With r2SCAN+rVV10, we obtain for the reaction AsH2* → AsH* + H* (decomposition of an adsorbed fragment; the group's H moves to a surface As atom that is three or more bonds from its site, and its As atom bonds to a surface As atom that is three or more bonds from its site) at two bonded surface atoms (Ga-AsH2 and As-H) on otherwise clean GaAs(110) (1.35 nm² cell) a d(H–As) at the TS (bond formed) of 1.51 Å, a d(As–As) at the TS (bond formed) of 3.13 Å, a d(As–H) at the TS (bond cleaved) of 3.09 Å and a νi(TS), lower bound of 39 cm^-1.